First-principles data

r2SCAN run on Er3Cu3AlSi2 in Cmc21 finished: mean E_vac for a set of vacancies = 2.09 eV
r2SCAN run on Y2AlGe in P21/m finished: mean E_vac for a set of vacancies = 2.19 eV
r2SCAN run on B33 ZrNi in Cmcm finished: mean E_vac for a set of vacancies = 2.24 eV
r2SCAN run on ThCu in Cmcm, no. 63 finished: mean E_vac for a set of vacancies = 1.78 eV